DFT results

Rb$_3$CsTeSe (I2$_1$2$_1$2$_1$)
functional: N12
E$_{form}$: -0.9 eV per atom

Al$_2$CuAg (Pmm2), in the unit cell of AgCuZn$_2$
functional: HSE06
DOS within ~0.2 eV of E$_F$: 0.157 states/eV per atom
average band velocity magnitude at E$_F$: 7.811 10⁵ m/s

Ga$_3$AlN$_3$P (Cm)
functional: SevenNet-0 (machine-learned potential)
lowest optical-branch frequency at the BZ center (negative for an imaginary mode): 89.76 1/cm

SnAuAg$_4$ (C2), uniaxial strain ∥ [001]: -3.6%
functional: BEEF-vdW
DOS within ~0.2 eV of E$_F$: 0.299 states/eV per atom
tension-positive uniaxial stress: -2.154 GPa